When interstitial Ga near the interface of amorphous Al2O3 on amorphous InGaZn4O7 (4.7 Å into the amorphous Al2O3 from interface 1, bonded to 5 O at charge +3, bonded to 1 Al + 2 O at charge +1) is calculated with HISS (remark: one site in one model; not converged with the cell's size; the same calculation in HSE06 missed its lab check), the spacing of the (q/q−1) and (q+1/q) charge transition levels, U_eff = ε(q/q−1) − ε(q+1/q), at q = +2 is -1.64 eV.